Relaxed structures from a DFT study of EtSH adsorbed on fluorinated α-Al2O3(0001), with 5.1 terminal F and 5.1 bridging F per nm²

They can include metastable forms and reference structures, such as a clean host or a free molecule. Learned potentials proposed many of the starting structures, and made any amorphous part.

A slab (Al56C2F28H6O70S), relaxed in r2SCAN+rVV10 with the first 42 atoms held:
163
Lattice="12.5758 0 0 -6.2879 10.891 0 0 0 32" pbc="T T F"
F 8.126 1.446 5.001
F 3.639 3.002 5.001
F -0.848 4.56 5
F 7.23 6.113 5.001
F 2.74 7.672 5
F -1.755 9.225 5
F 6.331 10.783 5
Al 0.031 0.167 6.603
Al 8.114 1.724 6.604
Al 3.624 3.28 6.603
Al -0.867 4.836 6.604
Al 7.217 6.391 6.604
Al 2.726 7.947 6.604
Al -1.766 9.503 6.603
F 8.436 0.029 7.319
F 3.944 1.585 7.319
F -0.547 3.14 7.318
F 7.538 4.697 7.318
F 3.046 6.253 7.318
F -1.444 7.808 7.318
F 6.639 9.364 7.318
O 11.106 0.622 7.385
O 1.325 1.072 7.357
O 6.614 2.178 7.385
O 9.409 2.628 7.357
O 2.123 3.734 7.385
O 4.918 4.184 7.357
O -2.368 5.29 7.385
O 0.427 5.74 7.357
O 5.716 6.846 7.385
O -4.065 7.295 7.357
O 1.225 8.402 7.385
O 4.02 8.852 7.357
O -3.267 9.957 7.385
O -0.472 10.407 7.357
Al 5.508 1.033 8.221
Al 1.017 2.589 8.221
Al 9.102 4.145 8.221
Al 4.61 5.701 8.221
Al 0.118 7.257 8.221
Al -4.372 8.813 8.221
Al 3.712 10.369 8.221
Al 2.662 0.471 8.542
Al 10.749 2.027 8.544
Al 6.254 3.581 8.544
Al 1.763 5.137 8.543
Al -2.726 6.693 8.54
Al 5.357 8.248 8.543
Al 0.868 9.806 8.541
O 4.289 0.11 9.47
O 6.814 0.526 9.489
O 9.613 0.899 9.47
O -0.201 1.662 9.469
O 2.324 2.076 9.487
O 5.116 2.454 9.472
O 7.882 3.219 9.47
O 10.406 3.639 9.486
O 0.627 4.009 9.463
O 3.392 4.78 9.466
O 5.915 5.191 9.487
O 8.712 5.567 9.466
O -1.105 6.34 9.457
O 1.427 6.754 9.48
O 4.221 7.124 9.47
O 6.983 7.888 9.469
O -3.07 8.306 9.488
O -0.27 8.684 9.466
O 2.495 9.446 9.47
O 5.018 9.861 9.492
O -4.762 10.234 9.468
Al 0.018 0.011 10.296
Al 8.102 1.565 10.296
Al 3.601 3.124 10.301
Al -0.881 4.684 10.295
Al 7.201 6.229 10.289
Al 2.709 7.787 10.296
Al -1.782 9.346 10.292
Al 5.373 1.033 10.821
Al 0.884 2.588 10.828
Al 8.978 4.136 10.822
Al 4.468 5.694 10.825
Al -0.012 7.259 10.811
Al -4.503 8.807 10.818
Al 3.582 10.366 10.822
O 11.155 0.514 11.642
O 6.661 2.067 11.634
O -0.633 3.243 11.635
O 2.187 3.621 11.608
O 7.461 4.802 11.65
O -2.318 5.178 11.629
O 0.197 5.618 11.611
O 5.762 6.733 11.629
O 8.289 7.15 11.65
O -1.525 7.924 11.643
O 1.273 8.3 11.626
O -3.222 9.851 11.632
O 8.357 0.138 11.657
O 1.102 0.927 11.659
O 3.866 1.691 11.667
O 9.19 2.481 11.655
O 4.699 4.038 11.653
O 2.959 6.359 11.66
O 3.799 8.707 11.652
O 6.563 9.47 11.655
O -0.695 10.27 11.656
Al 2.723 0.577 12.584
Al 10.837 2.13 12.598
Al 6.321 3.679 12.574
Al 1.796 5.223 12.602
Al -2.649 6.782 12.565
Al 5.422 8.343 12.571
Al 0.932 9.903 12.581
Al 12.459 0.002 12.892
Al 7.976 1.563 12.888
Al 3.452 3.121 12.898
Al -0.985 4.667 12.895
Al 7.074 6.218 12.88
Al 2.575 7.781 12.887
Al -1.912 9.337 12.881
F 0.602 4.205 13.629
O 6.863 0.424 13.745
O 10.462 3.532 13.733
O 5.97 5.083 13.735
O 1.472 6.663 13.742
O -3.014 8.189 13.725
O 5.07 9.742 13.738
F 9.534 1.009 13.819
O -0.407 1.496 13.805
O 2.358 1.982 13.762
F 5.038 2.565 13.822
O 7.663 3.075 13.765
O 3.178 4.637 13.765
F 8.636 5.677 13.809
O -1.323 6.19 13.754
F 4.145 7.234 13.82
O 6.756 7.726 13.762
F -0.349 8.794 13.802
O 2.275 9.303 13.763
F -4.838 10.322 13.813
O -2.232 10.844 13.773
Al 5.353 0.875 14.493
Al 8.964 3.984 14.507
Al 4.467 5.541 14.503
Al -0.033 7.086 14.517
Al -4.518 8.621 14.484
Al 3.57 10.207 14.507
Al 0.895 2.235 14.755
F 0.436 3.382 15.874
F 5.231 1.092 16.114
F 8.922 4.233 16.119
F 4.448 5.729 16.127
F -0.073 7.392 16.12
F -4.501 8.879 16.101
F 3.579 10.461 16.12
H 2.553 0.176 16.266
S 1.558 0.963 16.707
H 2.923 2.977 16.739
C 2.604 2.267 17.502
H 3.479 1.73 17.861
H 0.941 3.435 18.239
C 1.836 2.944 18.616
H 2.477 3.705 19.064
H 1.555 2.231 19.39

A slab (Al56C2F28H6O70S), relaxed in r2SCAN+rVV10 with the first 42 atoms held:
163
Lattice="12.5758 0 0 -6.2879 10.891 0 0 0 32" pbc="T T F"
F 8.126 1.446 5.001
F 3.639 3.002 5.001
F -0.848 4.56 5
F 7.23 6.113 5.001
F 2.74 7.672 5
F -1.755 9.225 5
F 6.331 10.783 5
Al 0.031 0.167 6.603
Al 8.114 1.724 6.604
Al 3.624 3.28 6.603
Al -0.867 4.836 6.604
Al 7.217 6.391 6.604
Al 2.726 7.947 6.604
Al -1.766 9.503 6.603
F 8.436 0.029 7.319
F 3.944 1.585 7.319
F -0.547 3.14 7.318
F 7.538 4.697 7.318
F 3.046 6.253 7.318
F -1.444 7.808 7.318
F 6.639 9.364 7.318
O 11.106 0.622 7.385
O 1.325 1.072 7.357
O 6.614 2.178 7.385
O 9.409 2.628 7.357
O 2.123 3.734 7.385
O 4.918 4.184 7.357
O -2.368 5.29 7.385
O 0.427 5.74 7.357
O 5.716 6.846 7.385
O -4.065 7.295 7.357
O 1.225 8.402 7.385
O 4.02 8.852 7.357
O -3.267 9.957 7.385
O -0.472 10.407 7.357
Al 5.508 1.033 8.221
Al 1.017 2.589 8.221
Al 9.102 4.145 8.221
Al 4.61 5.701 8.221
Al 0.118 7.257 8.221
Al -4.372 8.813 8.221
Al 3.712 10.369 8.221
Al 2.663 0.47 8.543
Al 10.748 2.025 8.539
Al 6.254 3.58 8.543
Al 1.766 5.138 8.541
Al -2.727 6.695 8.542
Al 5.359 8.251 8.543
Al 0.863 9.804 8.545
O 4.288 0.11 9.47
O 6.812 0.524 9.487
O 9.609 0.901 9.466
O -0.206 1.671 9.457
O 2.324 2.087 9.482
O 5.118 2.455 9.47
O 7.881 3.222 9.468
O 10.405 3.638 9.488
O 0.629 4.015 9.466
O 3.393 4.778 9.469
O 5.916 5.194 9.491
O 8.714 5.567 9.468
O -1.101 6.333 9.47
O 1.425 6.749 9.488
O 4.223 7.124 9.469
O 6.986 7.886 9.468
O -3.066 8.301 9.489
O -0.274 8.677 9.472
O 2.492 9.444 9.47
O 5.015 9.863 9.484
O -4.76 10.233 9.463
Al 0.018 0.015 10.291
Al 8.096 1.563 10.29
Al 3.608 3.119 10.298
Al -0.882 4.677 10.29
Al 7.205 6.234 10.294
Al 2.711 7.789 10.294
Al -1.788 9.346 10.309
Al 5.363 1.025 10.829
Al 0.889 2.59 10.812
Al 8.971 4.141 10.817
Al 4.481 5.7 10.82
Al -0.016 7.255 10.821
Al -4.507 8.811 10.828
Al 3.584 10.363 10.819
O 11.151 0.515 11.626
O 1.096 0.949 11.617
O 6.659 2.068 11.627
O -0.625 3.255 11.642
O 2.174 3.632 11.628
O -2.32 5.18 11.633
O 5.764 6.742 11.638
O 1.272 8.291 11.632
O 6.547 9.475 11.624
O -3.21 9.835 11.627
O 8.357 0.136 11.65
O 3.854 1.69 11.662
O 9.186 2.485 11.65
O 4.699 4.043 11.653
O 7.462 4.807 11.652
O 0.207 5.6 11.652
O 2.971 6.363 11.655
O 8.29 7.15 11.657
O -1.524 7.912 11.67
O 3.798 8.708 11.653
O -0.694 10.259 11.653
Al 2.694 0.549 12.615
Al 10.823 2.118 12.562
Al 6.322 3.683 12.57
Al 1.835 5.236 12.579
Al -2.659 6.788 12.586
Al 5.441 8.365 12.582
Al 0.925 9.902 12.574
Al 12.481 0.006 12.886
Al 7.965 1.552 12.88
Al 3.475 3.11 12.889
Al -1.003 4.667 12.88
Al 7.072 6.247 12.888
Al 2.585 7.788 12.886
Al -1.944 9.331 12.916
O 6.862 0.416 13.734
O 2.369 1.993 13.747
O 10.468 3.522 13.727
O 5.979 5.09 13.738
O 1.479 6.644 13.739
O 5.066 9.763 13.731
F -4.82 10.417 13.652
F 9.527 1.013 13.811
O -0.427 1.525 13.753
F 5.046 2.572 13.81
O 7.656 3.065 13.76
F 0.558 4.124 13.798
O 3.178 4.634 13.765
F 8.641 5.652 13.807
O -1.319 6.169 13.774
F 4.142 7.236 13.82
O 6.776 7.764 13.777
O -3.021 8.165 13.78
F -0.351 8.784 13.823
O 2.269 9.299 13.763
O -2.211 10.858 13.765
Al 5.361 0.874 14.51
Al 0.864 2.418 14.519
Al 8.964 3.958 14.472
Al 4.472 5.545 14.5
Al -0.026 7.094 14.499
Al 3.565 10.212 14.503
Al -4.482 8.472 14.749
F -4.311 9.666 15.899
F 5.381 1.144 16.12
F 0.806 2.733 16.119
F 8.948 4.192 16.1
F 4.544 5.803 16.113
F -0.083 7.317 16.12
F 3.548 10.454 16.117
H 7.73 5.791 16.395
H -2.412 6.695 16.645
S 7.79 7.099 16.708
C -3.087 7.092 17.402
H -2.864 8.15 17.543
H 9.31 5.257 18.526
C -3.015 6.304 18.692
H -1.995 6.351 19.075
H -3.687 6.714 19.445

A slab (Al56C2F28H6O70S), relaxed in r2SCAN+rVV10 with the first 42 atoms held:
163
Lattice="12.5758 0 0 -6.2879 10.891 0 0 0 32" pbc="T T F"
F 8.126 1.446 5.001
F 3.639 3.002 5.001
F -0.848 4.56 5
F 7.23 6.113 5.001
F 2.74 7.672 5
F -1.755 9.225 5
F 6.331 10.783 5
Al 0.031 0.167 6.603
Al 8.114 1.724 6.604
Al 3.624 3.28 6.603
Al -0.867 4.836 6.604
Al 7.217 6.391 6.604
Al 2.726 7.947 6.604
Al -1.766 9.503 6.603
F 8.436 0.029 7.319
F 3.944 1.585 7.319
F -0.547 3.14 7.318
F 7.538 4.697 7.318
F 3.046 6.253 7.318
F -1.444 7.808 7.318
F 6.639 9.364 7.318
O 11.106 0.622 7.385
O 1.325 1.072 7.357
O 6.614 2.178 7.385
O 9.409 2.628 7.357
O 2.123 3.734 7.385
O 4.918 4.184 7.357
O -2.368 5.29 7.385
O 0.427 5.74 7.357
O 5.716 6.846 7.385
O -4.065 7.295 7.357
O 1.225 8.402 7.385
O 4.02 8.852 7.357
O -3.267 9.957 7.385
O -0.472 10.407 7.357
Al 5.508 1.033 8.221
Al 1.017 2.589 8.221
Al 9.102 4.145 8.221
Al 4.61 5.701 8.221
Al 0.118 7.257 8.221
Al -4.372 8.813 8.221
Al 3.712 10.369 8.221
Al 2.66 0.469 8.545
Al 10.748 2.025 8.543
Al 6.256 3.581 8.54
Al 1.763 5.136 8.543
Al -2.725 6.694 8.541
Al 5.358 8.251 8.542
Al 0.868 9.806 8.543
O 4.288 0.108 9.47
O 6.811 0.528 9.484
O 9.612 0.898 9.462
O -0.202 1.666 9.469
O 2.321 2.079 9.487
O 5.117 2.456 9.466
O 7.878 3.228 9.456
O 10.409 3.643 9.48
O 0.627 4.012 9.47
O 3.39 4.777 9.469
O 5.913 5.194 9.489
O 8.713 5.571 9.466
O -1.098 6.334 9.469
O 1.424 6.75 9.491
O 4.222 7.123 9.468
O 6.984 7.889 9.47
O -3.066 8.305 9.488
O -0.269 8.68 9.47
O 2.494 9.441 9.468
O 5.018 9.857 9.489
O -4.765 10.233 9.472
Al 0.009 0.011 10.309
Al 8.103 1.572 10.29
Al 3.605 3.118 10.291
Al -0.884 4.675 10.297
Al 7.202 6.234 10.292
Al 2.714 7.789 10.293
Al -1.781 9.345 10.295
Al 5.38 1.028 10.82
Al 0.872 2.58 10.828
Al 8.973 4.147 10.811
Al 4.48 5.696 10.818
Al -0.011 7.255 10.82
Al -4.509 8.811 10.822
Al 3.579 10.368 10.827
O 8.345 0.139 11.623
O 11.164 0.501 11.625
O 6.659 2.07 11.628
O 9.179 2.507 11.613
O 2.168 3.622 11.627
O 7.46 4.811 11.643
O -2.318 5.189 11.627
O 5.763 6.736 11.633
O 1.272 8.297 11.64
O -3.22 9.847 11.632
O 1.102 0.925 11.653
O 3.866 1.691 11.653
O -0.637 3.246 11.66
O 4.696 4.038 11.652
O 0.207 5.599 11.653
O 2.969 6.363 11.652
O 8.29 7.155 11.652
O -1.521 7.918 11.657
O 3.798 8.707 11.659
O 6.559 9.468 11.669
O -0.693 10.263 11.655
Al 2.719 0.566 12.577
Al 10.777 2.106 12.613
Al 6.333 3.675 12.563
Al 1.832 5.235 12.57
Al -2.661 6.792 12.578
Al 5.426 8.345 12.587
Al 0.953 9.921 12.58
Al 7.993 1.562 12.885
Al 3.475 3.106 12.883
Al -1.017 4.666 12.887
Al 7.078 6.224 12.883
Al 2.581 7.799 12.887
Al -1.911 9.343 12.886
Al 6.142 10.889 12.916
F 9.559 1.093 13.639
O 6.867 0.425 13.729
O 2.371 1.972 13.737
O 10.454 3.551 13.744
O 5.973 5.077 13.728
O 1.487 6.643 13.738
O -3.017 8.199 13.739
O -0.414 1.524 13.767
F 5.033 2.563 13.827
O 7.656 3.081 13.754
F 0.555 4.13 13.806
O 3.165 4.621 13.757
F 8.64 5.678 13.801
O -1.316 6.189 13.767
F 4.147 7.212 13.81
O 6.765 7.728 13.772
F -0.353 8.791 13.827
O 2.283 9.311 13.785
O 5.063 9.724 13.781
F -4.843 10.341 13.817
O -2.223 10.854 13.764
Al 5.366 0.871 14.5
Al 0.869 2.432 14.51
Al 8.949 3.972 14.518
Al 4.47 5.515 14.482
Al -0.022 7.1 14.488
Al -4.522 8.65 14.508
Al 3.607 10 14.757
F 9.934 0.326 15.892
F 5.386 1.05 16.124
F 0.886 2.721 16.117
F 8.903 4.27 16.122
F 4.424 5.756 16.101
F 0.064 7.362 16.106
F -4.552 8.896 16.122
H 2.84 7.446 16.365
S 3.481 8.574 16.717
H 1.282 9.574 16.781
C 2.058 9.412 17.528
H 2.465 10.377 17.822
H 1.169 7.634 18.38
C 1.554 8.601 18.702
H 0.736 9.145 19.177
H 2.338 8.444 19.442

A slab (Al56C2F28H6O70S), relaxed in r2SCAN+rVV10 with the first 42 atoms held:
163
Lattice="12.5758 0 0 -6.2879 10.891 0 0 0 32" pbc="T T F"
F 8.126 1.446 5.001
F 3.639 3.002 5.001
F -0.848 4.56 5
F 7.23 6.113 5.001
F 2.74 7.672 5
F -1.755 9.225 5
F 6.331 10.783 5
Al 0.031 0.167 6.603
Al 8.114 1.724 6.604
Al 3.624 3.28 6.603
Al -0.867 4.836 6.604
Al 7.217 6.391 6.604
Al 2.726 7.947 6.604
Al -1.766 9.503 6.603
F 8.436 0.029 7.319
F 3.944 1.585 7.319
F -0.547 3.14 7.318
F 7.538 4.697 7.318
F 3.046 6.253 7.318
F -1.444 7.808 7.318
F 6.639 9.364 7.318
O 11.106 0.622 7.385
O 1.325 1.072 7.357
O 6.614 2.178 7.385
O 9.409 2.628 7.357
O 2.123 3.734 7.385
O 4.918 4.184 7.357
O -2.368 5.29 7.385
O 0.427 5.74 7.357
O 5.716 6.846 7.385
O -4.065 7.295 7.357
O 1.225 8.402 7.385
O 4.02 8.852 7.357
O -3.267 9.957 7.385
O -0.472 10.407 7.357
Al 5.508 1.033 8.221
Al 1.017 2.589 8.221
Al 9.102 4.145 8.221
Al 4.61 5.701 8.221
Al 0.118 7.257 8.221
Al -4.372 8.813 8.221
Al 3.712 10.369 8.221
Al 2.659 0.469 8.545
Al 10.748 2.025 8.543
Al 6.256 3.581 8.539
Al 1.763 5.136 8.543
Al -2.725 6.694 8.541
Al 5.357 8.251 8.542
Al 0.868 9.806 8.543
O 4.288 0.108 9.47
O 6.811 0.528 9.483
O 9.612 0.898 9.463
O -0.203 1.666 9.47
O 2.321 2.079 9.487
O 5.117 2.456 9.466
O 7.878 3.228 9.456
O 10.409 3.643 9.481
O 0.627 4.011 9.47
O 3.39 4.778 9.468
O 5.913 5.195 9.488
O 8.714 5.571 9.466
O -1.098 6.334 9.469
O 1.424 6.75 9.491
O 4.222 7.123 9.469
O 6.984 7.889 9.471
O -3.066 8.305 9.488
O -0.268 8.679 9.469
O 2.494 9.441 9.469
O 5.018 9.856 9.49
O -4.766 10.233 9.473
Al 0.008 0.011 10.31
Al 8.103 1.572 10.291
Al 3.605 3.119 10.289
Al -0.884 4.674 10.298
Al 7.202 6.233 10.291
Al 2.714 7.789 10.295
Al -1.78 9.345 10.294
Al 5.381 1.028 10.819
Al 0.872 2.58 10.828
Al 8.973 4.146 10.811
Al 4.48 5.697 10.817
Al -0.01 7.255 10.82
Al -4.509 8.811 10.822
Al 3.577 10.367 10.828
O 8.343 0.138 11.624
O 11.164 0.5 11.625
O 6.66 2.07 11.626
O 9.179 2.506 11.613
O 2.167 3.622 11.627
O 7.459 4.811 11.642
O -2.317 5.188 11.627
O 5.764 6.736 11.635
O 1.273 8.297 11.64
O -3.22 9.846 11.633
O 1.102 0.924 11.654
O 3.865 1.691 11.65
O -0.637 3.245 11.662
O 4.695 4.04 11.65
O 0.208 5.598 11.653
O 2.971 6.363 11.652
O 8.291 7.156 11.653
O -1.52 7.918 11.655
O 3.799 8.707 11.662
O 6.56 9.467 11.674
O -0.693 10.263 11.653
Al 2.722 0.567 12.574
Al 10.777 2.106 12.613
Al 6.332 3.673 12.562
Al 1.831 5.237 12.569
Al -2.656 6.791 12.579
Al 5.424 8.345 12.591
Al 0.951 9.92 12.586
Al 7.99 1.562 12.885
Al 3.474 3.106 12.879
Al -1.016 4.666 12.89
Al 7.081 6.223 12.882
Al 2.581 7.8 12.89
Al -1.906 9.344 12.886
Al 6.139 10.887 12.917
F 9.557 1.089 13.636
O 6.864 0.427 13.731
O 2.371 1.971 13.734
O 10.454 3.55 13.746
O 5.977 5.077 13.728
O 1.488 6.643 13.739
O -3.011 8.2 13.739
O -0.415 1.523 13.766
F 5.036 2.569 13.811
O 7.657 3.081 13.752
F 0.554 4.126 13.814
O 3.163 4.618 13.757
F 8.642 5.679 13.798
O -1.313 6.19 13.766
F 4.151 7.204 13.81
O 6.766 7.725 13.777
F -0.348 8.791 13.82
O 2.284 9.312 13.786
O 5.063 9.724 13.789
F -4.843 10.34 13.824
O -2.222 10.855 13.763
Al 5.363 0.876 14.503
Al 0.87 2.428 14.509
Al 8.948 3.972 14.519
Al 4.471 5.507 14.473
Al -0.019 7.1 14.5
Al -4.516 8.651 14.497
Al 3.599 10.02 14.76
F 9.964 0.354 15.886
F 5.341 1.117 16.117
F 0.883 2.677 16.123
F 8.891 4.292 16.119
F 4.439 5.724 16.102
F 0.054 7.359 16.113
F -4.568 8.876 16.118
H 3.21 7.35 16.354
H 5.716 8.096 16.608
S 3.362 8.635 16.718
H 5.653 10.555 17.173
C 5.069 8.474 17.397
C 5.559 9.796 17.948
H 4.983 7.713 18.171
H 6.544 9.637 18.385
H 4.89 10.182 18.718

A slab (Al56C2F28H6O70S), relaxed in r2SCAN+rVV10 with the first 42 atoms held:
163
Lattice="12.5758 0 0 -6.2879 10.891 0 0 0 32" pbc="T T F"
F 8.126 1.446 5.001
F 3.639 3.002 5.001
F -0.848 4.56 5
F 7.23 6.113 5.001
F 2.74 7.672 5
F -1.755 9.225 5
F 6.331 10.783 5
Al 0.031 0.167 6.603
Al 8.114 1.724 6.604
Al 3.624 3.28 6.603
Al -0.867 4.836 6.604
Al 7.217 6.391 6.604
Al 2.726 7.947 6.604
Al -1.766 9.503 6.603
F 8.436 0.029 7.319
F 3.944 1.585 7.319
F -0.547 3.14 7.318
F 7.538 4.697 7.318
F 3.046 6.253 7.318
F -1.444 7.808 7.318
F 6.639 9.364 7.318
O 11.106 0.622 7.385
O 1.325 1.072 7.357
O 6.614 2.178 7.385
O 9.409 2.628 7.357
O 2.123 3.734 7.385
O 4.918 4.184 7.357
O -2.368 5.29 7.385
O 0.427 5.74 7.357
O 5.716 6.846 7.385
O -4.065 7.295 7.357
O 1.225 8.402 7.385
O 4.02 8.852 7.357
O -3.267 9.957 7.385
O -0.472 10.407 7.357
Al 5.508 1.033 8.221
Al 1.017 2.589 8.221
Al 9.102 4.145 8.221
Al 4.61 5.701 8.221
Al 0.118 7.257 8.221
Al -4.372 8.813 8.221
Al 3.712 10.369 8.221
Al 2.663 0.469 8.54
Al 10.746 2.025 8.543
Al 6.257 3.582 8.542
Al 1.764 5.138 8.542
Al -2.725 6.694 8.544
Al 5.356 8.249 8.543
Al 0.865 9.805 8.543
O 4.285 0.116 9.459
O 6.815 0.53 9.481
O 9.61 0.901 9.469
O -0.202 1.665 9.468
O 2.32 2.083 9.489
O 5.118 2.459 9.467
O 7.883 3.223 9.469
O 10.407 3.639 9.491
O 0.628 4.011 9.468
O 3.391 4.777 9.469
O 5.916 5.194 9.489
O 8.715 5.567 9.471
O -1.099 6.329 9.47
O 1.425 6.745 9.487
O 4.219 7.122 9.47
O 6.985 7.887 9.47
O -3.068 8.306 9.487
O -0.271 8.677 9.463
O 2.494 9.447 9.465
O 5.018 9.859 9.485
O -4.761 10.234 9.466
Al 0.014 0.005 10.288
Al 8.097 1.564 10.295
Al 3.607 3.123 10.294
Al -0.88 4.678 10.296
Al 7.203 6.233 10.297
Al 2.704 7.792 10.298
Al -1.779 9.351 10.297
Al 5.375 1.035 10.813
Al 0.887 2.584 10.819
Al 8.971 4.144 10.822
Al 4.476 5.7 10.819
Al -0.012 7.256 10.828
Al -4.496 8.804 10.822
Al 3.568 10.362 10.823
O 11.151 0.508 11.623
O 3.863 1.7 11.648
O 6.661 2.077 11.626
O 2.167 3.628 11.634
O -2.319 5.182 11.645
O 5.765 6.735 11.632
O -1.529 7.911 11.638
O 1.289 8.292 11.609
O 3.801 8.708 11.65
O 6.563 9.469 11.65
O -3.216 9.845 11.632
O -0.702 10.284 11.617
O 8.347 0.136 11.658
O 1.105 0.926 11.65
O 9.187 2.486 11.651
O -0.625 3.248 11.651
O 4.694 4.045 11.654
O 7.46 4.805 11.658
O 0.205 5.595 11.661
O 2.969 6.362 11.66
O 8.293 7.148 11.657
Al 2.739 0.56 12.571
Al 10.812 2.118 12.567
Al 6.318 3.68 12.58
Al 1.831 5.248 12.583
Al -2.636 6.798 12.596
Al 5.421 8.345 12.576
Al 0.899 9.89 12.605
Al 7.963 1.557 12.885
Al 3.475 3.116 12.886
Al -1.011 4.67 12.892
Al 7.076 6.23 12.888
Al 2.561 7.795 12.892
Al -1.883 9.335 12.897
Al 6.174 10.884 12.876
F -0.298 8.864 13.645
O 6.86 0.439 13.743
O -0.434 1.503 13.749
O 2.373 1.968 13.738
O 10.461 3.52 13.739
O 5.963 5.091 13.744
O -3.01 8.197 13.735
O 5.071 9.751 13.734
F 9.534 1.016 13.808
F 5.04 2.571 13.802
O 7.66 3.077 13.763
F 0.551 4.087 13.812
O 3.163 4.628 13.768
F 8.633 5.675 13.826
O -1.304 6.163 13.81
O 1.467 6.657 13.752
F 4.145 7.238 13.805
O 6.766 7.743 13.764
O 2.284 9.309 13.764
F -4.839 10.344 13.812
O -2.221 10.857 13.759
Al 5.356 0.865 14.519
Al 0.863 2.391 14.492
Al 8.956 3.982 14.496
Al 4.455 5.549 14.501
Al -4.51 8.652 14.506
Al 3.571 10.216 14.504
Al 0.007 6.915 14.742
F -0.418 8.016 15.916
F 5.32 1.175 16.121
F 0.759 2.56 16.118
F 8.993 4.222 16.116
F 4.371 5.823 16.111
F -4.539 8.887 16.121
F 3.568 10.466 16.118
S 0.818 5.451 16.526
H -1.195 4.264 16.771
H 1.133 6.545 17.247
C -0.721 5.003 17.417
H -1.355 5.889 17.451
H 0.219 3.551 18.704
C -0.422 4.428 18.784
H -1.36 4.13 19.254
H 0.062 5.163 19.428
